{"formula": "Al2CNOSc", "sg": "R-3m, No. 166", "xc": "DFT-PBEsol", "mean atomic volume [Å³ per atom]": 11.1}
{"formula": "LaO4Ta", "sg": "I4_1/a, No. 88", "case": "P = 10 GPa", "xc": "DFT (r2SCAN)", "harmonic average of the effective mass of holes over crystal directions [m₀]": 2.123}
{"formula": "TlGaF6", "sg": "R-3", "xc": "DFT-PBEsol", "B0 [GPa]": 29}
{"formula": "Ge4H11NO2Te", "sg": "Pmn2_1, No. 31", "xc": "HSE06+D3(BJ)", "electron effective mass m* [m₀]": 1.01}
{"formula": "CoAuCu2In8", "sg": "I4/mmm", "xc": "DFT-PBEsol", "ΔHf [eV/atom]": -0.07}
{"formula": "Al3CNP2Si", "sg": "Cm, No. 8", "xc": "DFT-PBEsol", "E_rel (reference: Pm ordering, 62% unlike pairs) [meV atom⁻¹]": 154.7}
{"formula": "Co2FeMn3Ni6", "sg": "Pmm2, No. 25", "case": "-2% biaxial strain parallel to (001)", "xc": "DFT-PBEsol", "mean atomic volume [Å³ per atom]": 10.4}
{"formula": "Zn2Cd4Se3Te3", "sg": "Cm", "xc": "optB88-vdW", "harmonic average of the effective mass of holes over crystal directions [m₀]": 0.149}
{"formula": "TaW7", "sg": "C2/m, No. 12", "case": "ε_[100] = +0.8%, uniaxial", "xc": "DFT-PBEsol", "N(E) within ~0.2 eV of EF [states/eV per atom]": 0.393, "energy relative to the unstrained structure [meV atom⁻¹]": 0.991, "σ_uniaxial (tensile > 0) [GPa]": 2.683}
{"formula": "Ag2S2Sr", "sg": "P-3m1, No. 164", "xc": "DFT-PBEsol", "B0 [GPa]": 66}
{"formula": "BiK5O5", "sg": "C2/m, No. 12", "xc": "MACE-MPA-0 (machine-learned potential)", "ΔHf [eV/atom]": -1.32}
{"formula": "CsNa2Se4V", "sg": "I-42m, No. 121", "xc": "PET-MAD-S 1.6+D3(BJ) (machine-learned potential)", "ΔHf [eV/atom]": -1.14}